Computed values

formula  system  theory  remark  result
Sn_2 cluster on bare TiSi₂(001) with the C54 (Strukturbericht) structure  lowest in energy among the flat-lying isomers  r2SCAN+rVV10  the thin slab distorts; the surface is metastable, as it has a lower form  d_min(Sn-Sn) in the cluster 3.00 angstrom; shortest adsorbate–Si(surface) distance 2.58 angstrom; overall charge state of the cluster from Bader charge analysis -0.09 e; cluster-projected net spin moment, Hirshfeld scheme 0.0 μ_B; energy to detach the cluster from the support with its shape held frozen (positive if bound) 5.70 eV
Sn_4/SiO₂(101) (α-cristobalite, 2.4 OSiMe3 nm⁻², 2.4 OH nm⁻²)  lowest in energy among the flat-lying isomers  r2SCAN+rVV10  -  d_min(Sn-Sn) in the cluster 2.81 angstrom; shortest adsorbate–H(surface) distance 3.16 angstrom; overall charge state of the cluster from Bader charge analysis 0.08 e; cluster-projected net spin moment, Hirshfeld scheme 0.0 μ_B; energy to detach the cluster from the support with its shape held frozen (positive if bound) 0.43 eV